Task: estimate the r²SCAN result for V_O + 2 H near the a-Al2O3/a-InGaZnO4 interface (5.1 angstroms inside the Al2O3 (amorphous) from interface 1) (remark: one site in one model; a nearby site is lower; a lower state of another sort isn't counted; a lower structure may be missing; not checked against measurements).
Answer: E_b (positive = bound) vs. 2 isolated interstitial H atoms 5.2 Å into a-Al2O3, E_F at the CBM of a-InGaZnO4 0.22 eV